Within HSE, TaGaAs [P4/nmm] (remark: doubtful: it includes the strain energy of another functional's geometry) is found to have an enthalpy of formation of -0.43 eV per atom.
N$_{2}$Sc$_{3}$ [P$\bar{3}$m1] was studied in r²SCAN, where its enthalpy of formation equals -1.77 eV per atom.
Within r²SCAN, Cd3Se2Te [P3m1] is found to have an enthalpy of formation of -0.68 eV per atom.
Within SCAN, Si$_{2}$Ta$_{2}$Ti [P4/mbm] (remark: doubtful: it includes the strain energy of another functional's geometry) is found to have an enthalpy of formation of -0.66 eV per atom.
Within HSE, InGa3P3As [R3m] (remark: doubtful: it includes the strain energy of another functional's geometry) is found to have an enthalpy of formation of -0.42 eV per atom.
HfInSb [P4/nmm] was studied in PET-OMat-S (machine-learned potential), where its enthalpy of formation equals -0.23 eV per atom.
Within PET-MAD-S 1.6 (machine-learned potential), CdZn2S3 [Imm2] is found to have an enthalpy of formation of -0.95 eV per atom.
AgCuInTe$_{4}$Tl [I$\bar{4}$] was studied in WC (remark: doubtful: it includes the strain energy of another functional's geometry), where its enthalpy of formation equals -0.12 eV per atom.
Within LDA, AuCa$_{2}$CuN [P4/mmm] is found to have an enthalpy of formation of -0.75 eV per atom.
Within MACE-MPA-0 (machine-learned potential), WC-type HfS [P-6m2] is found to have an enthalpy of formation of -1.44 eV per atom.
Mg3HgS3Se [Cm] was studied in vdW-DF3-opt1, where its enthalpy of formation equals -1.18 eV per atom.
Pd$_{4}$SrZn [Cmmm] was studied in r²SCAN, where its enthalpy of formation equals -0.57 eV per atom.